Calculated properties

- tetragonal ordered Sc0.5In0.5N (P-4m2, No. 115): optB88-vdW electron effective mass 0.27 m0